Calculated properties

Ru(0001), with a quarter layer of O in hcp hollows (2×2), etch step *Ru + *OH + HCl(g) → *Ru-Cl + H2O(g) (HCl turning OH into H2O; once the site has reacted with 1 HCl), 1.01 nm² cell; r2SCAN+rVV10; d_Ru-Cl (new bond, product): 2.47 angstrom